{"compound": "ZrNiCuAl", "space_group": "F-43m", "method": "PBEsol", "elastic stiffness coefficient c44 [GPa]": 62.76, "ν_H": 0.350, "longitudinal sound velocity v_l (polycrystalline) [km/s]": 5.655, "transverse elastic wave velocity in the polycrystal [km/s]": 2.717, "Θ_D (elastic) [K]": 375.1}
{"compound": "YPdP", "space_group": "P6_3/mmc, no. 194", "system": "+3% biaxial (0001) strain at constant perpendicular cell length", "method": "r2SCAN", "average nearest-neighbor distance [Å]": 2.680, "shortest Pd–neighbor distance in the first coordination shell [Å]": 2.466, "longest Pd bond length in the first coordination shell [Å]": 2.466}